Simulation summary

A Si atom occupying a Hf lattice site in hafnium nitride HfN (Fm-3m, No. 225) (chemical potentials bounded by the elemental phases or spontaneous vacancy formation, competing compounds not considered) was studied in DFT (r2SCAN) (remark: not checked against measurements), where its solution energy of Si under Hf-rich conditions, relative to bulk Si equals 4.62 eV and its solution energy of Si under N-rich conditions, relative to bulk Si equals 3.73 eV.

Within DFT (r2SCAN), an added Li atom in a-Na2Si2O5 (total charge +1, EF halfway between the band edges, sample mean over cells with the metal at each cell's lowest-energy site) (remark: not checked against measurements; a learned potential made the glass) is found to have an E_sol (ref. bulk Li) of -2.22 eV and an E_sol (ref. free Li atom) of -3.80 eV.

Within PBEsol on r²SCAN geometries, W on Si's site in Ti5Si3 (P63/mcm) (remark: not checked against measurements) is found to have a defect formation energy of dissolved W, chemical potentials fixed by bulk W and bulk Si of 3.49 eV.

an extra Ca atom in amorphous silicon oxycarbide with 9% C and no H (charge +2, Fermi level at mid-gap, mean over cells' lowest sites) was studied in PBEsol on r²SCAN geometries (remark: not checked against measurements; the glass is a bond-switching model), where its E_sol (ref. bulk Ca) equals -1.99 eV and its E_sol (ref. free Ca atom) equals -4.09 eV.

an added Bi atom in a-Al2O3 (total charge +1, EF halfway between the band edges, sample mean over cells with the metal at each cell's lowest-energy site) was studied in r²SCAN+rVV10 on r²SCAN geometries (remark: not checked against measurements; a learned potential made the glass), where its E_sol (ref. bulk Bi) equals 2.60 eV and its E_sol (ref. free Bi atom) equals 0.06 eV.

One CH4 molecule in amorphous SiOCN with 11 at.% H (Si40O40N18C10H14 model) (most stable site in a single supercell, center 2.76 Å from the nearest unperturbed host atom, shortest guest–host distance d(H–H) = 2.38 Å) was studied in PBE0-D3(BJ) on r²SCAN+rVV10 geometries (remark: not checked against measurements; the glass is a bond-switching model), where its incorporation energy E_inc (free-gas reference, negative means bound) equals -0.34 eV.

One NH3 molecule in hydrogenated amorphous silicon, with 10% H (modelled as H12Si108) (at one cell's lowest site, centred 2.73 Å from the nearest atom of the undisturbed glass, closest contact H to H 1.85 Å) was studied in r²SCAN on r²SCAN+rVV10 geometries (remark: not checked against measurements; a learned potential made the glass; bonds of the glass change), where its incorporation energy E_inc (free-gas reference, negative means bound) equals -1.00 eV.

Within DD-PBE0 on r²SCAN geometries, one Ga interstitial in organosilicate glass (SiCOH) with one CH3 per Si (total charge +2, EF halfway between the band edges, sample mean over cells with the metal at each cell's lowest-energy site) (remark: not checked against measurements; the glass is a bond-switching model) is found to have an E_sol (ref. free Ga atom) of 1.67 eV.

Cl at an interstitial site in titanium silicide TiSi2 (Fddd, No. 70) (lowest-energy site, Cl kicks out Si and occupies its site, Cl coordinated by 5 Ti and 10 Si, host Si displaced off-lattice, Cl referenced to HCl with H2 as by-product) was studied in PBEsol on rescaled r²SCAN geometries (remark: not checked against measurements), where its solution energy without ZPE correction equals 4.46 eV and its dissolution energy with r2SCAN zero-point correction equals 4.46 eV.

Within PBE0-D3(BJ) on r²SCAN+rVV10 geometries, one Xe atom in organosilicate glass (SiCOH) with CH2 as a quarter of its bridges (modelled as Si32C16O48H32) (at one cell's lowest site, centred 2.72 Å from the nearest atom of the undisturbed glass, closest contact Xe to H 2.89 Å) (remark: not checked against measurements; the glass is a bond-switching model) is found to have an incorporation energy E_inc (free-gas reference, negative means bound) of -0.26 eV.

Within rev-vdW-DF2 on r²SCAN+rVV10 geometries, one Cl2 molecule in a-SiO2 (min.-energy site, 1 cell, d(center–nearest atom) = 3.02 Å in pristine glass, min. contact d(Cl···O) = 2.52 Å) (remark: not checked against measurements; a learned potential made the glass) is found to have an incorporation energy E_inc (free-gas reference, negative means bound) of -0.25 eV.

Within DFT (r2SCAN), interstitially incorporated K in H-containing amorphous SiBCN (8% H) (total charge +1, EF halfway between the band edges, sample mean over cells with the metal at each cell's lowest-energy site) (remark: not checked against measurements; the glass is a bond-switching model; the guest binds to a flaw of the glass in some cells; the glass settled further in some cells) is found to have an E_sol (ref. bulk K) of -1.69 eV and an E_sol (ref. free K atom) of -2.53 eV.

A substitutional Cu impurity in Zr (P6_3/mmc, No. 194) was studied in DFT (r2SCAN) (remark: not checked against measurements), where its dissolution energy of Cu, referenced to bulk Cu equals 0.57 eV.

A substitutional Al impurity in Cu (Fm-3m, No. 225) was studied in RPBE on r²SCAN geometries (remark: not checked against measurements), where its dissolution energy of Al, referenced to bulk Al equals -0.63 eV.

Within DFT (r2SCAN), an added Sc atom in a-Si3N4 (total charge +1, EF halfway between the band edges, sample mean over cells with the metal at each cell's lowest-energy site) (remark: not checked against measurements; a learned potential made the glass; the guest binds to a flaw of the glass in some cells; the glass settled further in some cells) is found to have an E_sol (ref. bulk Sc) of -1.94 eV and an E_sol (ref. free Sc atom) of -5.95 eV.

Within DFT (r2SCAN), an added Mg atom in a-Si2N2O (total charge +2, EF halfway between the band edges, sample mean over cells with the metal at each cell's lowest-energy site) (remark: not checked against measurements; a learned potential made the glass; the guest binds to a flaw of the glass in some cells) is found to have an E_sol (ref. bulk Mg) of -0.02 eV and an E_sol (ref. free Mg atom) of -1.73 eV.

Within PBE0-D3(BJ) on r²SCAN+rVV10 geometries, one N2 molecule in amorphous sp²-bonded BN (at one cell's lowest site, centred 2.8 Å from the nearest atom of the undisturbed glass, closest contact N to B 2.72 Å) (remark: not checked against measurements; the glass is a bond-switching model; for the intact gas, which may also react with the glass) is found to have an incorporation energy E_inc (free-gas reference, negative means bound) of -0.07 eV.

Si on C's site in TaC (Fm-3m) was studied in DFT (r2SCAN) (remark: not checked against measurements), where its E_sol(Si), μ_Si = E_bulk(Si), μC = E(diamond) equals 4.14 eV.

Hydrogen trapped by the nitrogen vacancy in zirconium nitride ZrN (Fm-3m, No. 225) (H coordinated by 6 Zr, vacancy formation energy included, H referenced to H2 gas and removed N to elemental N) was studied in r²SCAN+rVV10 on rescaled r²SCAN geometries (remark: not checked against measurements), where its solution energy without ZPE correction equals 3.04 eV and its dissolution energy with r2SCAN zero-point correction equals 3.06 eV.

Within r²SCAN on r²SCAN+rVV10 geometries, one N2 molecule in a-SiCN:H with 39 at.% H (modeled as Si36N22C28H54) (min.-energy site, 1 cell, d(center–nearest atom) = 2.2 Å in pristine glass, min. contact d(N···H) = 2.47 Å) (remark: not checked against measurements; the glass is a bond-switching model) is found to have an incorporation energy E_inc (free-gas reference, negative means bound) of 0.14 eV.

Within PBEsol on r²SCAN geometries, an added Hf atom in a-W2N (relaxation started from the biggest holes in the network, averaged over sites) (remark: not checked against measurements; a learned potential made the glass) is found to have an E_sol (ref. bulk Hf) of -1.61 eV.

Within PBEsol on r²SCAN geometries, Rb dissolved interstitially in a-SiCN:H with 39% H (total charge +1, EF halfway between the band edges, sample mean over cells with the metal at each cell's lowest-energy site) (remark: not checked against measurements; the glass is a bond-switching model; the glass settled further in some cells) is found to have an E_sol (ref. bulk Rb) of -0.63 eV and an E_sol (ref. free Rb atom) of -1.46 eV.

Within RPBE on r²SCAN geometries, a Cu atom occupying an Al lattice site in intermetallic TiAl3 (I4/mmm, No. 139) (most favorable crystallographically distinct site, rich conditions limited only by the pure elements or spontaneous vacancies, no other intermetallics or compounds included) (remark: not checked against measurements) is found to have a solution energy of Cu under Ti-rich conditions, relative to bulk Cu of 0.14 eV and a solution energy of Cu under Al-rich conditions, relative to bulk Cu of 0.66 eV.

A Mo atom occupying a Ta lattice site in tantalum silicide TaSi2 (P6_222, No. 180) (chemical potentials bounded by the elemental phases or spontaneous vacancy formation, competing compounds not considered) was studied in optB86b-vdW on r²SCAN geometries (remark: not checked against measurements), where its solution energy of Mo under Ta-rich conditions, relative to bulk Mo equals 0.20 eV and its solution energy of Mo under Si-rich conditions, relative to bulk Mo equals -1.17 eV.